Calculated properties

In experiments on Sb2Te3 (R-3m), the band gap is 0.3 eV (300 K). HSE06+D3(BJ) predicts that rhombohedral Sb2Te3 [R-3m] has a calculated largest E_g near the Fermi energy of 0.367 eV and a calculated gap between the highest occupied and lowest unoccupied levels of 0.367 eV.

SevenNet-l3i5 (machine-learned potential) predicts that NbNi3 [P6_3/mmc, #194] has a Hill-averaged shear modulus G_H of 40.33 GPa, a Hill Young's modulus E_H of 113.5 GPa, an elastic stiffness c11 of 262.6 GPa, an elastic stiffness c12 of 197.8 GPa, an elastic stiffness c13 of 158.6 GPa and an elastic stiffness c33 of 288.9 GPa.

HSE06 hybrid DFT predicts that MgIn2As2(0001) [P6_3/mmc, #194] (8.6 Å film) has a DOS within ~0.2 eV of E_F of 0.637 states/eV per atom.

vdW-DF-cx predicts that substitutional beryllium in hcp Ru (1 in 36) has a DOS within ~0.4 eV of E_F of 0.842 states/eV per atom.

DFT-LDA gives the (101) surface of Mg3Zr4 [I4/mmm] (9.1 Å film) a WF of 3.68 eV.

r2SCAN meta-GGA predicts that a substitutional cobalt impurity at the manganese site (next to 2 Fe and 6 Mn) in Mn3Fe4 [Fmm2, #42] (8.33% Co) (remark: doubtful) has a DOS within ~0.4 eV of E_F of 0.774 states/eV per atom, a spin polarization P close to the Fermi level of 18.36 %, a net spin magnetization integrated over the cell of 49.75 μB and a largest local magnetic moment (spin contribution) of 2.910 μB.

optB88-vdW predicts that a neutral Pd vacancy (site 1 of 4) in MoPd9Ag2 [P4/mmm] (24-atom cell, from the pure elements) (remark: doubtful: it includes the strain energy of another functional's geometry) has an energy of formation of 1.44 eV.

HSE06 hybrid DFT gives the (001) surface of Al [P4132] (8.7 Å film) a DOS within ~0.2 eV of E_F of 0.333 states/eV per atom.

HSE06 hybrid DFT predicts that LiTiSi2O6 pyroxene has a calculated bandgap of 2.95 eV.

r2SCAN+D3(BJ) predicts that Sb6S4Se2Te3 [Cm] has a volume of 27.9 Å³/atom.

DFT-LDA gives a substitutional mercury impurity at the gallium site (site 2 of 2) in MnGa2S2Se2 [P1, #1] (1 in 10) a net spin magnetization integrated over the cell of 24 μB and a largest local magnetic moment (spin contribution) of 4.338 μB.

HISS predicts that the (001) surface of Ca4Mg [P-421c] (15.4 Å film) (remark: doubtful: it includes the strain energy of another functional's geometry) has a surface formation energy of 0.57 J/m2.